Computed values

- CCa4Nd2OPb2 (P4/mmm), gap: HSE06, wavelength: 359, period: 100, width: 30, height: 150: Meep, on r2SCAN wire-grid extinction ratio at 359 nm 33.9 dB, wire-grid transmittance at 359 nm 64 %